Crystal	Space group	System	Method	Remark	Result
trigonal BaFeZnF₆	P312, no. 149	-	MACE-MPA-0 (machine-learned potential)	without LO-TO splitting	highest zone-center phonon frequency 402 cm-1
monoclinic copper(III) fluoride (CuF₃)	C2/m, no. 12	-2.4% biaxial strain in the (001) plane, other dimensions held	revM06	-	computed band gap 5.8 eV
In2SeCl4	I4/mmm	-	HSE06	-	computed band gap 2.6 eV
orthorhombic MoAu₃	Pmmn, no. 59	-	PET-OMat-S (machine-learned potential)	without LO-TO splitting	highest zone-center phonon frequency 173 cm-1
cubic WMoNiAl	F4̄3m, no. 216	on the lattice of TaMoNiAl	r2SCAN	-	mean distance to the nearest neighbour 2.670 Å; mean distance from the W site to its 8 nearest neighbours 2.670 Å
NiSn	P63/mmc	+1.5% uniaxial strain along [0001]	HSEsol	-	computed band gap 0.0 eV
rhombohedral BaCaBiAsO₆	R3, no. 146	-	r2SCAN	-	density 6.690 g/cm³; mean distance to the nearest neighbour 2.040 Å; lattice constant a 5.869 Å; lattice constant c 13.91 Å; mean distance from the As site to its 6 nearest neighbours 1.868 Å
cubic In₄SbN₃	Pm3̄m, no. 221	-	SCAN+rVV10	-	density of states within about 0.2 eV of the Fermi level 0.413 states/eV per atom
tetragonal VNO₅	P4/nmm, no. 129	-	GW (G₀W₀@HSE06)	-	computed band gap 3.5 eV
MgBeGe2As4	I-4	-	r2SCAN	without LO-TO splitting	highest zone-center phonon frequency 475 cm-1
orthorhombic MgGe₂O₅	Cmcm, no. 63	-	r2SCAN	-	lowest optical phonon at the zone centre (negative if imaginary) 119.7 cm⁻¹; mean lattice thermal conductivity at 300 K 6.819 W/(m K); mean lattice thermal conductivity at 300 K with a single isotope of each element 6.875 W/(m K)
tetragonal TaPd	P4/nmm, no. 129	-	r2SCAN	-	density of states within about 0.4 eV of the Fermi level 0.569 states/eV per atom